Calculated properties

amorphous Al-N (50 at.% N, balance Al), interstitial Ag (Ag_i), average over sites; HSE06 hybrid DFT (remark: this method missed its lab check in oxides; a learned potential made the glass; only 1 of 6 sites gave a value); vertical defect level above E_v, charge state +1 to 0: 3.87 eV; vertical transition level (+1 → 0), depth below the conduction band minimum: -0.14 eV
amorphous O-Al-Si (25 at.% Al and 12.5 at.% Si, balance O), substitutional Co impurity at the Al site (CoAl), average over sites; HSE06 hybrid DFT (remark: this method missed its lab check; a learned potential made the glass; HSE06 spreads holes too much in silica); vertical defect level above E_v, charge state +1 to 0: 1.75 eV; vertical transition level (+1 → 0), depth below the conduction band minimum: 4.00 eV; vertical defect level above E_v, charge state 0 to -1: 3.97 eV; vertical transition level (0 → -1), depth below the conduction band minimum: 1.77 eV; vertical defect level above E_v, charge state -1 to 0: 1.22 eV; vertical transition level (-1 → 0), depth below the conduction band minimum: 4.52 eV
amorphous O-Si-N (36.4 at.% Si and 18.2 at.% N, balance O), substitutional Ni impurity at the Si site (NiSi), average over sites; HSE06 hybrid DFT (remark: this method missed its lab check in oxides; a learned potential made the glass; HSE06 spreads holes too much in silica; only 1 of 6 sites gave a value); vertical defect level above E_v, charge state -1 to 0: 0.62 eV; vertical transition level (-1 → 0), depth below the conduction band minimum: 4.71 eV
amorphous Ga2O3, interstitial F, mean over sites; HSE06 hybrid DFT (remark: this method missed its lab check; a learned potential made the glass); vertical defect level above E_v, charge state 0 to -1: 2.80 eV; vertical transition level (0 → -1), depth below the conduction band minimum: 0.95 eV
amorphous O-Y (40 at.% Y, balance O), substitutional Sn impurity at the Y site (SnY), average over sites; HSE06 hybrid DFT (remark: this method missed its lab check; a learned potential made the glass); vertical defect level above E_v, charge state +1 to 0: 5.26 eV; vertical transition level (+1 → 0), depth below the conduction band minimum: -0.05 eV; vertical defect level above E_v, charge state 0 to +1: 1.71 eV; vertical transition level (0 → +1), depth below the conduction band minimum: 3.44 eV; vertical defect level above E_v, charge state 0 to -1: 4.28 eV; vertical transition level (0 → -1), depth below the conduction band minimum: 0.87 eV
amorphous O-W (25 at.% W, balance O), interstitial Ag (Ag_i), average over sites; HSE06 hybrid DFT (remark: this method missed its lab check; a learned potential made the glass); vertical defect level above E_v, charge state +2 to +1: 2.25 eV; vertical transition level (+2 → +1), depth below the conduction band minimum: 1.52 eV
amorphous ZrO2, interstitial B, mean over sites; HSE06 hybrid DFT (remark: this method missed its lab check; a learned potential made the glass; only 1 of 6 sites gave a value); vertical defect level above E_v, charge state +2 to +3: 2.17 eV; vertical transition level (+2 → +3), depth below the conduction band minimum: 3.11 eV
amorphous HfO2, interstitial Br, mean over sites; HSE06 hybrid DFT (remark: this method missed its lab check; a learned potential made the glass); vertical defect level above E_v, charge state +1 to 0: 5.13 eV; vertical transition level (+1 → 0), depth below the conduction band minimum: 0.46 eV; vertical defect level above E_v, charge state 0 to +1: 0.26 eV; vertical transition level (0 → +1), depth below the conduction band minimum: 5.30 eV; vertical defect level above E_v, charge state 0 to -1: 3.18 eV; vertical transition level (0 → -1), depth below the conduction band minimum: 2.43 eV